Within DFT (PBE), Mn₃CuO₄ [R3̄m] is found to have a total magnetic moment per atom of 1.7 Bohr magnetons per atom.
Within MACE-MPA-0 (machine-learned potential), Zn₃Ga₂O₆ [R3m] (remark: without LO-TO splitting) is found to have a top zone-centre optical mode of 614 1/cm.